ωB97X-D3(BJ) run on transition state of the gas-phase ligand exchange Ga(CH3)3 + SiH3N(CH3)2 → Ga(N(CH3)2)(CH3)2 + SiH3CH3, singlet reaction channel finished: Ga-C distance (breaking bond) = 2.26 Å, Mayer bond order of the breaking Ga–C bond = 0.43, Si-N distance (breaking bond) = 1.94 Å, Mayer bond order of the breaking Si–N bond = 0.65, length of the developing gallium–nitrogen bond = 1.97 Å, forming-bond Ga-N Mayer BO = 0.59
r2SCAN run on Pt_W substitutional defect in amorphous W2N, site average (remark: not checked against measurements; a learned potential made the glass; some hops end in hardly any well; sites were chosen for an easy hop of the host's atom) finished: hopping barrier to a neighbouring vacant W site = 1.16 eV
r²SCAN-D4/SMD//B3LYP-D4 run on H3O⁺-assisted cleavage of the Zr–O bond by HF in water for the Zr(OH)2F-OZr(OH)3 cluster model of ZrO2, microsolvated by 3 additional H2O, c(preassociated etchant) = 1 mol/L, entering ligand first adds to the metal center (remark: this method missed its lab check; includes the metal's uptake of water; the metal may hold too few waters; forms with a further bridge, which can be much lower, were left out) finished: ΔGRC relative to isolated reactants (T = 25 °C) = -99.1 kJ/mol, Gibbs free energy of the first transition state (Zr-F bond formation) relative to the separated reactants at 25 °C = -85.6 kJ/mol, Gibbs free energy at 25 °C of intermediate Int1 (after the metal binds a new ligand other than water, before bond cleavage) referenced to the infinitely separated reactants = -154.5 kJ/mol, ΔG(TS2, 2 H transfers) vs. separated reactants at 25 °C = -111.1 kJ/mol, relative free energy of the bond-intact second intermediate bearing a new non-aqua ligand on the metal (25 °C, sum of isolated reactants set to zero) = -163.0 kJ/mol, Gibbs free energy of the third intermediate (bond intact, new non-water ligand on the metal) relative to the separated reactants at 25 °C = -113.2 kJ/mol
r²SCAN + T-matrix and Boltzmann transport run on 4H-SiC, chlorine substitutional on carbon, 4H, hexagonal carbon site, +3 charge state, defect density 1e20 cm⁻³, electron-phonon scattering neglected, isotropic average (remark: this method missed its lab check on dopants that give free carriers; the defect's scattering is probably a little low) finished: relative lowering of the 300 K lattice thermal conductivity = 47 %, added lattice thermal resistivity Δ(1/κL) at 300 K = 2.1 m K/kW